Calculated properties

| Crystal | Functional | Smallest bond length between Al of the adsorbate and Ir of the surface [Å] | Nearest-neighbor distance from adsorbate Al to surface Al [Å] | Smallest bond length between C of the adsorbate and Ir of the surface [Å] | Smallest bond length between C of the adsorbate and Al of the surface [Å] | Longest intra-adsorbate C-C bond length [Å] | r(Al–C) within the adsorbate [Å] |
|---|---|---|---|---|---|---|---|
| AlCpCl adsorbed on Al/Ir-terminated IrAl(110) | rev-vdW-DF2 | 2.52 | 2.56 | 2.22 | 2.32 | 1.52 | 2.18 |